Computed values

[HSE06] Cu2Ge3O8 [C2/m], (100) surface, 9.6 Å film (remark: not the ground state): calculated band gap = 2.88 eV
[PBEsol] Br6GeRbSb [P312], (11-20) surface, 7.2 Å thin film: surface energy = 0.09 J/m²